Simulation summary

| compound | case | method | remark | result |
|---|---|---|---|---|
| reaction HCl* → Cl* + H* on Si-terminated tetragonal MoSi2(112) precovered with 3.2 CH per nm² | 1.24 nm² cell | r2SCAN+rVV10//rev-vdW-DF2 | not checked against measurements | reaction energy with each species adsorbed separately -2.32 eV |
| bare (0001) face of alpha-phase Al₂O₃ | ligand transfer O* + MoF6 → O-MoF5* + F*, which hands F to a top Al atom (originally bonded to 3 O), 1.37 nm² cell | rev-vdW-DF2//r2SCAN+rVV10 | not checked against measurements; other bonds change too | energy of reaction, separated reactants to product -4.00 eV |
| otherwise clean GaAs(001)-c(4×4)α | reaction C2H5* → H* + C2H4(g) (β-hydride elimination; the group's β H atom goes to a surface Ga atom that is two bonds from its site) at the two atoms of one dimer (Ga-C2H5 and bare As), the dimer is the middle one of its block, 1.28 nm² cell | r2SCAN+rVV10 | not checked against measurements | ΔE_rxn (separated products) 1.84 eV; pre-desorption reaction energy (to adsorbed products) 1.21 eV; ΔE_des of the gaseous product 0.63 eV |
| reaction C₂H₅* + O* → CH₃CH* + OH* on the Ir(111) surface | - | optB88-vdW//rev-vdW-DF2 | not checked against measurements | reaction energy with each species adsorbed separately 0.18 eV |
| amorphous InGaZnO4 with 6.9 OH per nm² | reaction O-H* + O-SiH2(NHtBu)* → (O)2SiH2* + tBuNH2 (later ligand exchange; following O-H* + SiH2(NHtBu)2 → O-SiH2(NHtBu)* + tBuNH2; the grafted Si is bonded to one O of the surface), 1.16 nm² cell | rev-vdW-DF2//r2SCAN+rVV10 | not checked against measurements; may be largely strain; one patch of a glass that a learned potential made; other bonds change too | ΔE_rxn (separated products) 1.17 eV; ΔE_des of the gaseous product 0.61 eV |
| bare copper(111) | reaction Si(nBu)(OH)3 → C4H11O3Si* + H* (by O-H scission; Si(nBu)(OH)3 = butyltrihydroxysilane), 0.88 nm² cell | rev-vdW-DF2//r2SCAN+rVV10 | not checked against measurements | adsorbed-product state energy with respect to the isolated reactants -0.89 eV |
| C–H bond scission in C5H6* to give C5H5* and H* on W(110) | - | optB88-vdW//rev-vdW-DF2 | not checked against measurements | reaction energy with each species adsorbed separately -0.55 eV |
| surface reaction CH₃CHCH_ads → CH₃CCH_ads + H_ads on Al₃Sc(111), Al/Sc termination | - | rev-vdW-DF2 | not checked against measurements | reaction energy with each species adsorbed separately -0.30 eV |